First-principles data

| Compound | Space group | System | Theory | D(E) averaged from about 0.4 eV below to about 0.4 eV above E<sub>F</sub> [states/eV per atom] |
|---|---|---|---|---|
| Zr3AlC2 MAX phase | P63/mmc | Hg substituting for Al, 1 in 6 | DFT (r2SCAN) | 0.309 |